At the DFT (r2SCAN) level, the (1 0 -1) Ca₂ScTaO₆ surface in P2₁/m, no. 11 (CaO₂ termination above Ca) shows an outer atoms move out from slab middle (Ca) of -0.19 Å and an outer atoms move out from slab middle (O) of -0.03 Å.
At the hybrid DFT (HSE06) level, Pd migration by the interstitial mechanism in ZnS in F-43m (zinc-blende, charge 0) shows a migration barrier (in all three dimensions) of 0.43 eV.